{"formula": "Cl-terminated Si(001)-(2×1) with rebonded SB steps", "case": "reaction Ge2H6(g) + Cl* → GeH3* + GeH3Cl(g) (exchange with a surface group; the two bonds swap partners) at a surface Si atom that is rebonded to a step, periodic surface cell, 4.73 nm²", "xc": "transition-state theory on rev-vdW-DF2//r2SCAN+rVV10", "remark": "not checked against measurements", "log10 of the gas-surface reaction rate in s⁻¹ per free site at a reactant gas pressure of 1 Torr and 400 °C": -12.0, "log10 of the gas-surface reaction rate in s⁻¹ per free site at a reactant gas pressure of 1 Torr and 600 °C": -8.9, "log10 of the gas-surface reaction rate in s⁻¹ per free site at a reactant gas pressure of 1 Torr and 800 °C": -6.8, "log10 of the gas-surface reaction rate in s⁻¹ per free site at a reactant gas pressure of 1 Torr and 1000 °C": -5.4, "common logarithm of the rate constant in s⁻¹ for the adsorbed reactant to cross the barrier at 400 °C": -3.0, "common logarithm of the rate constant in s⁻¹ for the adsorbed reactant to cross the barrier at 600 °C": 0.4}